crystal & symmetry & functional & calculated band-gap energy [eV] \\
\hline
ClI$_{3}$K$_{4}$ & Pm$\bar{3}$m & PBE+D3(BJ) & 4.2 \\
antifluorite Rb2Se & Fm-3m & PBEsol0 & 3.2 \\